DFT results

Task: estimate the PBEsol result for substitutional Zr on the Ta site (next to 4 Mo and 10 Ta) in Ta5Mo2 (space group No. 166) (Zr doping level: 5%).
Answer: near-Fermi-level density of states (DOS, window half-width ≈ 0.4 eV) 0.973 states/eV per atom

Task: estimate the PBEsol result for Mo2Pd10CuAg3 (space group No. 38) (remark: doubtful: it relaxed to a cell whose proportions differ from the given one's by over 8%).
Answer: near-Fermi-level density of states (DOS, window half-width ≈ 0.4 eV) 0.754 states/eV per atom and MoPd5Ag2–MoPd5Cu2 mixing energy (I4/mmm endmembers as reference) 12.51 meV atom⁻¹

Task: estimate the PBEsol result for substitutional Si on the In site (8-fold site) in Sr3Mg2In9 (space group No. 12) (1 in every 18 substituted).
Answer: near-Fermi-level density of states (DOS, window half-width ≈ 0.4 eV) 0.396 states/eV per atom

Q: What does r2SCAN give for Mo substituting for Al in Zr3AlC2 MAX phase (space group P63/mmc) (1 in 6)?
A: The near-Fermi-level density of states (DOS, window half-width ≈ 0.4 eV) is 0.326 states/eV per atom.